Simulation summary

crystal  space group  system  method  result  lab value
cubic double perovskite Sr2AlSbO6  -  -  r2SCAN+rVV10  modulus of elasticity in shear 122 GPa; Young modulus 299 GPa  -
Pd2GaSi  P2_1/m  -  DFT-r2SCAN  ΔE_f -0.58 eV atom⁻¹  -
LiSc8(NH)(NH2)3F20  P1  -  DFT-r2SCAN  bulk modulus 27 GPa  -
CuSiAsTe  Pmn2_1  -  DFT-r2SCAN  mass density 5.29 g/cm3; formation energy ΔE_cp relative to the most competing phases 32 meV per atom; cohesive energy of the solid 3.51 eV atom⁻¹; D(E_F) 0.14 per eV per atom  -
NbPS  Immm  -  DFT-r2SCAN  ΔE_f -0.96 eV atom⁻¹  -
MgCdTe2  P-4m2  -  DFT-HSE06  calculated E_g (direct) 1.97 eV; calculated band gap in the presence of spin-orbit coupling 1.67 eV  -
Ti9H2  R3m  no spin  DFT-r2SCAN  mass density 4.47 g/cm3; cohesive energy of the solid 4.37 eV atom⁻¹; D(E_F) 0.706 per eV per atom  -
ZnI2  I4_1/acd  -  DFT-HSE06  calculated band-gap energy 3.87 eV  band gap 4.75 eV